Compound & System & Theory & Shortest bond from adsorbate H to surface Ru [Å] \\
\hline
H adatom on the Ru(0001) surface with an initial N areal density of 5.9 nm⁻² & surface cell area 1.02 nm² & rev-vdW-DF2 & 1.88 \\